Simulation summary

LDA gives In4Te2SeS in Pm, #6 (remark: doubtful: it includes the strain energy of another functional's geometry) an energy of mixing from In4Se3S and In4Te3S in the Pm structure of -1.111 meV/atom.
LDA predicts that In4TeSe2S in Pm (remark: doubtful: it includes the strain energy of another functional's geometry) has an energy of mixing from In4Se3S and In4Te3S in the Pm structure of 8.921 meV/atom.